DFT results

DFT-r2SCAN gives Ru₂MoNb₅ (I4/mmm) a R(450 nm) of 61 %, a R(550 nm) of 68 %, a R(633 nm) of 68 % and a R(650 nm) of 68 %.
DFT-r2SCAN predicts that CaCuAgGa2 (I-4m2) has a DOS at EF of 0.46 per eV per atom.